According to PET-OMat-S (machine-learned potential), monoclinic Co2 Fe3 Ni6 Pt1 (space group No. 6) has an average volume per atom of 11.5 Å3/atom. According to PET-OMat-S (machine-learned potential), hexagonal Co1 Sn1 Ta1 (space group No. 189) has an average volume per atom of 16.4 Å3/atom. According to r2SCAN+rVV10, Ni2CuAl6 (space group Immm) has an average volume per atom of 15.1 Å3/atom. At the HSE06 level, monoclinic Ag2 Br4 K1 Rb5 (space group No. 12) shows an average volume per atom of 44.2 Å3/atom.